Mo3VO8 [Pmm2, #25] by PBEsol → heat of formation -1.9 eV/atom
Au6In2SnSb [Pmm2, #25] by r2SCAN → heat of formation 0.0 eV/atom